Calculated properties

trigonal Co2Mg3 (P-3m1, no. 164) / PET-OMat-S (machine-learned potential) (remark: doubtful: the cell is unstable against strain in DFT) / elastic stiffness c11 -9.07 GPa / elastic stiffness c12 163.1 GPa / elastic stiffness c13 29.20 GPa / elastic stiffness c33 95.60 GPa / elastic stiffness c44 6.55 GPa
tetragonal Fe2Ga2Zr (I4/mmm, no. 139) / PET-OMat-S (machine-learned potential) / elastic stiffness c11 116.2 GPa / elastic stiffness c12 155.8 GPa / elastic stiffness c13 85.87 GPa / elastic stiffness c33 191.3 GPa / elastic stiffness c44 64.36 GPa
hexagonal As2Ba3N (P-62m, no. 189) / PET-OMat-S+D3(BJ) (machine-learned potential) / elastic stiffness c11 49.26 GPa / elastic stiffness c12 28.97 GPa / elastic stiffness c13 19.07 GPa / elastic stiffness c33 47.10 GPa / elastic stiffness c44 -15.55 GPa
TiCoCuNi (F-43m), on the lattice of TiCoCuAl / PET-OMat-S (machine-learned potential) / elastic stiffness c11 106.4 GPa / elastic stiffness c12 139.9 GPa / elastic stiffness c44 78.79 GPa
tetragonal NbO (P4/nmm, no. 129) / DFT (PBEsol) (remark: doubtful: the cell is unstable against strain in DFT) / elastic stiffness c11 390.8 GPa / elastic stiffness c12 329.0 GPa / elastic stiffness c13 157.8 GPa / elastic stiffness c33 259.3 GPa / elastic stiffness c44 -50.11 GPa
tetragonal MoPd5Si4 (P4/mmm, no. 123) / MACE-MPA-0 (machine-learned potential) / elastic stiffness c11 163.2 GPa / elastic stiffness c12 174.3 GPa / elastic stiffness c13 176.1 GPa / elastic stiffness c33 211.3 GPa / elastic stiffness c44 27.92 GPa
tetragonal Cu3Hg4 (I4/mmm, no. 139) / PET-MAD-S 1.6 (machine-learned potential) / elastic stiffness c11 77.55 GPa / elastic stiffness c12 76.96 GPa / elastic stiffness c13 64.39 GPa / elastic stiffness c33 78.66 GPa / elastic stiffness c44 -28.42 GPa
NaLiHgTe2 (I-4m2) / DFT (PBEsol) (remark: doubtful: the cell is unstable against strain in DFT) / elastic stiffness c11 49.79 GPa / elastic stiffness c12 6.84 GPa / elastic stiffness c13 12.33 GPa / elastic stiffness c33 54.52 GPa / elastic stiffness c44 -11.74 GPa
CClAs (I4mm) / MACE-MPA-0+D3(BJ) (machine-learned potential) / elastic stiffness c11 10.35 GPa / elastic stiffness c12 8.81 GPa / elastic stiffness c13 4.89 GPa / elastic stiffness c33 41.28 GPa / elastic stiffness c44 -1.33 GPa
ZrAl2 (P6222) / DFT (r2SCAN) (remark: doubtful: the cell is unstable against strain in DFT) / elastic stiffness c11 35.26 GPa / elastic stiffness c12 145.9 GPa / elastic stiffness c13 52.61 GPa / elastic stiffness c33 220.2 GPa / elastic stiffness c44 -176.5 GPa
tetragonal Hf3O8Si (I-42m, no. 121) / hybrid DFT (HSE06) (remark: doubtful: the cell is unstable against strain in DFT) / elastic stiffness c11 351.8 GPa / elastic stiffness c12 278.0 GPa / elastic stiffness c13 134.7 GPa / elastic stiffness c33 367.5 GPa / elastic stiffness c44 -11.19 GPa
rhombohedral InPd6 (R-3, no. 148) / PET-OMat-S (machine-learned potential) / elastic stiffness c11 238.6 GPa / elastic stiffness c12 129.9 GPa / elastic stiffness c13 89.89 GPa / elastic stiffness c33 223.9 GPa / elastic stiffness c44 23.25 GPa
tetragonal Pt4V3 (I4/mmm, no. 139) / PET-OMAD-S (machine-learned potential) / elastic stiffness c11 247.9 GPa / elastic stiffness c12 290.4 GPa / elastic stiffness c13 184.4 GPa / elastic stiffness c33 390.4 GPa / elastic stiffness c44 109.6 GPa
hexagonal Pt2W3 (P63/mmc, no. 194) / SevenNet-0 (machine-learned potential) (remark: doubtful: the cell is unstable against strain in DFT) / elastic stiffness c11 232.3 GPa / elastic stiffness c12 282.6 GPa / elastic stiffness c13 258.9 GPa / elastic stiffness c33 378.4 GPa / elastic stiffness c44 78.51 GPa
rhombohedral Ge4MoNb2Zr (R-3m, no. 166) / PET-OMAD-S (machine-learned potential) / elastic stiffness c11 205.9 GPa / elastic stiffness c12 165.5 GPa / elastic stiffness c13 113.0 GPa / elastic stiffness c33 143.3 GPa / elastic stiffness c44 48.52 GPa
rhombohedral AlLiS2 (R-3m, no. 166) / PET-OMat-S (machine-learned potential) (remark: doubtful: the cell is unstable against strain in DFT) / elastic stiffness c11 117.0 GPa / elastic stiffness c12 31.45 GPa / elastic stiffness c13 18.46 GPa / elastic stiffness c33 181.5 GPa / elastic stiffness c44 -11.47 GPa
cubic LaN2 (Fm-3m, no. 225) / DFT (PBEsol) (remark: doubtful: the cell is unstable against strain in DFT) / elastic stiffness c11 21.08 GPa / elastic stiffness c12 151.5 GPa / elastic stiffness c44 33.66 GPa
tetragonal Ga4SbSe3 (I4/mmm, no. 139) / MACE-MPA-0 (machine-learned potential) / elastic stiffness c11 108.6 GPa / elastic stiffness c12 24.41 GPa / elastic stiffness c13 25.40 GPa / elastic stiffness c33 115.2 GPa / elastic stiffness c44 -4.30 GPa
TiWGe (P4/nmm) / PET-OMat-S (machine-learned potential) / elastic stiffness c11 183.4 GPa / elastic stiffness c12 215.4 GPa / elastic stiffness c13 99.62 GPa / elastic stiffness c33 324.0 GPa / elastic stiffness c44 35.84 GPa
tetragonal CuGa2Te4Tl (I-42m, no. 121) / PET-OMat-S (machine-learned potential) / elastic stiffness c11 38.69 GPa / elastic stiffness c12 31.25 GPa / elastic stiffness c13 30.10 GPa / elastic stiffness c33 36.10 GPa / elastic stiffness c44 -1.78 GPa
tetragonal BeCaO2 (I-42d, no. 122) / MACE-MPA-0 (machine-learned potential) / elastic stiffness c11 270.2 GPa / elastic stiffness c12 84.49 GPa / elastic stiffness c13 88.96 GPa / elastic stiffness c33 99.70 GPa / elastic stiffness c44 71.32 GPa
CsBrF2 (P63/mmc) / DFT (r2SCAN) / elastic stiffness c11 20.57 GPa / elastic stiffness c12 13.57 GPa / elastic stiffness c13 11.10 GPa / elastic stiffness c33 13.55 GPa / elastic stiffness c44 -0.75 GPa
tetragonal AlTa3 (P4/mmm, no. 123), with the lattice vectors of V3Al / MACE-MPA-0 (machine-learned potential) / elastic stiffness c11 382.9 GPa / elastic stiffness c12 390.8 GPa / elastic stiffness c13 365.5 GPa / elastic stiffness c33 578.1 GPa / elastic stiffness c44 142.6 GPa
hexagonal BRu6Si2 (P-62m, no. 189) / PET-OMat-S (machine-learned potential) (remark: doubtful: the cell is unstable against strain in DFT) / elastic stiffness c11 284.1 GPa / elastic stiffness c12 310.2 GPa / elastic stiffness c13 153.8 GPa / elastic stiffness c33 448.5 GPa / elastic stiffness c44 130.7 GPa